Computed values

1. GaP, interstitial carbon atom, ground-state configuration along the migration path: r2SCAN (remark: not checked against measurements) algebraically smallest eigenvalue of P$_{ij}$, the elastic dipole tensor, in the 0 charge state (positive if the crystal expands) -4.9 eV, intermediate eigenvalue of the elastic dipole tensor in charge state 0 (positive for lattice expansion) 5.3 eV, largest principal value of the elastic dipole tensor in charge state 0 (positive for lattice expansion) 15.6 eV
2. AlN, interstitial boron atom, ground-state configuration along the migration path: HSE06 (remark: not checked against measurements) lowest principal value of the elastic dipole tensor for q = +3, E$_F$ = E$_{VBM}$ (positive = expansive) -0.9 eV, middle eigenvalue of the elastic dipole tensor, charge state +3, E$_F$ at the valence band maximum (positive for lattice expansion) -0.9 eV, maximum eigenvalue of the elastic dipole tensor P$_{ij}$ for q = +3 and E$_F$ = E$_{VBM}$ (positive = expansive) 31.7 eV
3. GaN, substitutional phosphorus impurity at the nitrogen site, energetically preferred configuration in each charge state: DD-r2SCAN (remark: not checked against measurements) lowest principal value of the elastic dipole tensor for q = +1, E$_F$ = E$_{VBM}$ (positive = expansive) 14.4 eV, middle eigenvalue of the elastic dipole tensor, charge state +1, E$_F$ at the valence band maximum (positive for lattice expansion) 20.0 eV, maximum eigenvalue of the elastic dipole tensor P$_{ij}$ for q = +1 and E$_F$ = E$_{VBM}$ (positive = expansive) 21.6 eV
4. InP, indium vacancy adjacent to a phosphorus-on-indium antisite defect, energetically preferred configuration in each charge state: HSE06 lowest principal value of the elastic dipole tensor for q = -1, E$_F$ = E$_{VBM}$ (positive = expansive) -18.1 eV, middle eigenvalue of the elastic dipole tensor, charge state -1, E$_F$ at the valence band maximum (positive for lattice expansion) -17.3 eV, maximum eigenvalue of the elastic dipole tensor P$_{ij}$ for q = -1 and E$_F$ = E$_{VBM}$ (positive = expansive) -13.1 eV
5. β-Ga2O3 [C2/m], Sc on Ga's site next to a vacancy of Ga, in the lowest form on its migration path: PBEsol (remark: depends on the cell's size; a rival form or path lies close; not checked against measurements) lowest principal value of the elastic dipole tensor for q = -3, E$_F$ = E$_{VBM}$ (positive = expansive) 2.1 eV, middle eigenvalue of the elastic dipole tensor, charge state -3, E$_F$ at the valence band maximum (positive for lattice expansion) 8.7 eV, maximum eigenvalue of the elastic dipole tensor P$_{ij}$ for q = -3 and E$_F$ = E$_{VBM}$ (positive = expansive) 15.1 eV
6. rutile GeO$_2$, substitutional aluminum impurity at the germanium site, energetically preferred configuration in each charge state: HSE06 (remark: not checked against measurements) lowest principal value of the elastic dipole tensor for q = -1, E$_F$ = E$_{VBM}$ (positive = expansive) -2.1 eV, middle eigenvalue of the elastic dipole tensor, charge state -1, E$_F$ at the valence band maximum (positive for lattice expansion) -0.7 eV, maximum eigenvalue of the elastic dipole tensor P$_{ij}$ for q = -1 and E$_F$ = E$_{VBM}$ (positive = expansive) 2.1 eV
7. HfZrO$_4$ [Pc, No. 7], interstitial zinc atom, atomically ordered alloy, minimum-energy site along the migration pathway: r2SCAN (remark: a rival form or path lies close; not checked against measurements) algebraically smallest eigenvalue of P$_{ij}$, the elastic dipole tensor, in the 0 charge state (positive if the crystal expands) 11.4 eV, intermediate eigenvalue of the elastic dipole tensor in charge state 0 (positive for lattice expansion) 17.0 eV, largest principal value of the elastic dipole tensor in charge state 0 (positive for lattice expansion) 19.6 eV
8. Ru, nickel-vacancy complex, ground-state configuration along the migration path: RPBE (remark: a rival form or path lies close; the same calculation in PBEsol missed its lab check) lowest eigenvalue of the elastic dipole tensor (positive for lattice expansion) -12.5 eV, second-largest principal component of the elastic dipole tensor (positive if the defect expands the lattice) -11.9 eV, maximum eigenvalue of the elastic dipole tensor P$_{ij}$ (positive = expansive) -9.2 eV
9. m-HfO$_2$, interstitial nitrogen atom adjacent to an interstitial nitrogen atom, energetically preferred configuration in each charge state: r2SCAN (remark: not checked against measurements) lowest principal value of the elastic dipole tensor for q = +2, E$_F$ = E$_{VBM}$ (positive = expansive) 11.3 eV, middle eigenvalue of the elastic dipole tensor, charge state +2, E$_F$ at the valence band maximum (positive for lattice expansion) 20.6 eV, maximum eigenvalue of the elastic dipole tensor P$_{ij}$ for q = +2 and E$_F$ = E$_{VBM}$ (positive = expansive) 26.5 eV
10. cassiterite (SnO$_2$), substitutional zinc impurity at the tin site, energetically preferred configuration in each charge state: HSE06 (remark: the supercell may bias an open shell's anisotropy; not checked against measurements) lowest principal value of the elastic dipole tensor for q = -1, E$_F$ = E$_{VBM}$ (positive = expansive) 1.9 eV, middle eigenvalue of the elastic dipole tensor, charge state -1, E$_F$ at the valence band maximum (positive for lattice expansion) 2.1 eV, maximum eigenvalue of the elastic dipole tensor P$_{ij}$ for q = -1 and E$_F$ = E$_{VBM}$ (positive = expansive) 6.8 eV
11. beta-Si$_3$N$_4$ [P6$_3$/m, No. 176], substitutional osmium impurity at the silicon site, energetically preferred configuration in each charge state: DD-r2SCAN (remark: the supercell may bias an open shell's anisotropy; not checked against measurements) lowest principal value of the elastic dipole tensor for q = -1, E$_F$ = E$_{VBM}$ (positive = expansive) 1.8 eV, middle eigenvalue of the elastic dipole tensor, charge state -1, E$_F$ at the valence band maximum (positive for lattice expansion) 14.4 eV, maximum eigenvalue of the elastic dipole tensor P$_{ij}$ for q = -1 and E$_F$ = E$_{VBM}$ (positive = expansive) 23.5 eV
12. Ge, interstitial gold atom, ground-state configuration along the migration path: r2SCAN (remark: this method missed its lab check) lowest principal value of the elastic dipole tensor for q = +1, E$_F$ = E$_{VBM}$ (positive = expansive) 8.7 eV, middle eigenvalue of the elastic dipole tensor, charge state +1, E$_F$ at the valence band maximum (positive for lattice expansion) 11.7 eV, maximum eigenvalue of the elastic dipole tensor P$_{ij}$ for q = +1 and E$_F$ = E$_{VBM}$ (positive = expansive) 11.7 eV
13. hexagonal La2O3 [P-3m1], interstitial F, in the lowest form on its migration path: PBEsol (remark: not checked against measurements) lowest principal value of the elastic dipole tensor for q = -1, E$_F$ = E$_{VBM}$ (positive = expansive) 1.8 eV, middle eigenvalue of the elastic dipole tensor, charge state -1, E$_F$ at the valence band maximum (positive for lattice expansion) 5.9 eV, maximum eigenvalue of the elastic dipole tensor P$_{ij}$ for q = -1 and E$_F$ = E$_{VBM}$ (positive = expansive) 5.9 eV
14. MgO, interstitial phosphorus atom, ground-state configuration along the migration path: HSE06 (remark: a rival form or path lies close; not checked against measurements) lowest principal value of the elastic dipole tensor for q = +3, E$_F$ = E$_{VBM}$ (positive = expansive) 27.7 eV, middle eigenvalue of the elastic dipole tensor, charge state +3, E$_F$ at the valence band maximum (positive for lattice expansion) 27.7 eV, maximum eigenvalue of the elastic dipole tensor P$_{ij}$ for q = +3 and E$_F$ = E$_{VBM}$ (positive = expansive) 41.2 eV
15. baddeleyite (ZrO$_2$), substitutional sulfur impurity at the oxygen site, energetically preferred configuration in each charge state: HSEsol (remark: the supercell may bias an open shell's anisotropy; not checked against measurements) lowest principal value of the elastic dipole tensor for q = -1, E$_F$ = E$_{VBM}$ (positive = expansive) -0.1 eV, middle eigenvalue of the elastic dipole tensor, charge state -1, E$_F$ at the valence band maximum (positive for lattice expansion) 10.0 eV, maximum eigenvalue of the elastic dipole tensor P$_{ij}$ for q = -1 and E$_F$ = E$_{VBM}$ (positive = expansive) 20.6 eV
16. zinc-blende SiGe, silicon vacancy adjacent to a substitutional boron impurity at the germanium site, chemically ordered alloy, most stable configuration at every charge state: HSE06 (remark: not checked against measurements) algebraically smallest eigenvalue of P$_{ij}$, the elastic dipole tensor, in the 0 charge state (positive if the crystal expands) -22.6 eV, intermediate eigenvalue of the elastic dipole tensor in charge state 0 (positive for lattice expansion) -10.5 eV, largest principal value of the elastic dipole tensor in charge state 0 (positive for lattice expansion) -3.8 eV
17. ZnO, substitutional bismuth impurity at the zinc site, energetically preferred configuration in each charge state: HSE06 (remark: not checked against measurements) lowest principal value of the elastic dipole tensor for q = +3, E$_F$ = E$_{VBM}$ (positive = expansive) 16.3 eV, middle eigenvalue of the elastic dipole tensor, charge state +3, E$_F$ at the valence band maximum (positive for lattice expansion) 23.6 eV, maximum eigenvalue of the elastic dipole tensor P$_{ij}$ for q = +3 and E$_F$ = E$_{VBM}$ (positive = expansive) 23.6 eV
18. diamond cubic Si [Fd-3m], B on Si's site next to interstitial Si, in its lowest form at each charge: r2SCAN lowest principal value of the elastic dipole tensor for q = +1, E$_F$ = E$_{VBM}$ (positive = expansive) -3.8 eV, middle eigenvalue of the elastic dipole tensor, charge state +1, E$_F$ at the valence band maximum (positive for lattice expansion) -1.4 eV, maximum eigenvalue of the elastic dipole tensor P$_{ij}$ for q = +1 and E$_F$ = E$_{VBM}$ (positive = expansive) -1.4 eV
19. α-Al$_2$O$_3$ [R$\bar{3}$c, No. 167], substitutional bismuth impurity at the aluminum site, energetically preferred configuration in each charge state: DD-r2SCAN (remark: the supercell may bias an open shell's anisotropy; not checked against measurements) lowest principal value of the elastic dipole tensor for q = +1, E$_F$ = E$_{VBM}$ (positive = expansive) 23.5 eV, middle eigenvalue of the elastic dipole tensor, charge state +1, E$_F$ at the valence band maximum (positive for lattice expansion) 25.0 eV, maximum eigenvalue of the elastic dipole tensor P$_{ij}$ for q = +1 and E$_F$ = E$_{VBM}$ (positive = expansive) 25.0 eV
20. α-quartz SiO2 [P3221], vacancy of O next to a vacancy of O, in its lowest form at each charge: r2SCAN (remark: not checked against measurements) algebraically smallest eigenvalue of P$_{ij}$, the elastic dipole tensor, in the 0 charge state (positive if the crystal expands) -11.2 eV, intermediate eigenvalue of the elastic dipole tensor in charge state 0 (positive for lattice expansion) -3.8 eV, largest principal value of the elastic dipole tensor in charge state 0 (positive for lattice expansion) 0.8 eV
21. 3C-SiC [F$\bar{4}$3m, No. 216], substitutional rhodium impurity at the silicon site, energetically preferred configuration in each charge state: r2SCAN (remark: not checked against measurements) algebraically smallest eigenvalue of P$_{ij}$, the elastic dipole tensor, in the 0 charge state (positive if the crystal expands) 5.5 eV, intermediate eigenvalue of the elastic dipole tensor in charge state 0 (positive for lattice expansion) 5.5 eV, largest principal value of the elastic dipole tensor in charge state 0 (positive for lattice expansion) 10.8 eV
22. C54 TiSi$_2$ [Fddd, No. 70], substitutional rhenium impurity at the titanium site: PBEsol (remark: not checked against measurements) lowest eigenvalue of the elastic dipole tensor (positive for lattice expansion) -5.2 eV, second-largest principal component of the elastic dipole tensor (positive if the defect expands the lattice) -5.1 eV, maximum eigenvalue of the elastic dipole tensor P$_{ij}$ (positive = expansive) -4.4 eV
23. Al, niobium-vacancy complex, ground-state configuration along the migration path: r2SCAN (remark: the same calculation in PBEsol missed its lab check) lowest eigenvalue of the elastic dipole tensor (positive for lattice expansion) -3.0 eV, second-largest principal component of the elastic dipole tensor (positive if the defect expands the lattice) -0.3 eV, maximum eigenvalue of the elastic dipole tensor P$_{ij}$ (positive = expansive) -0.3 eV
24. InGaZnO$_4$ [P2/m, No. 10], zinc-on-gallium antisite defect adjacent to a substitutional tin impurity at the indium site, ordered cations, ground-state configuration in each charge state: HSEsol (remark: the supercell may bias an open shell's anisotropy; not checked against measurements) lowest principal value of the elastic dipole tensor for q = +1, E$_F$ = E$_{VBM}$ (positive = expansive) 0.0 eV, middle eigenvalue of the elastic dipole tensor, charge state +1, E$_F$ at the valence band maximum (positive for lattice expansion) 1.7 eV, maximum eigenvalue of the elastic dipole tensor P$_{ij}$ for q = +1 and E$_F$ = E$_{VBM}$ (positive = expansive) 7.1 eV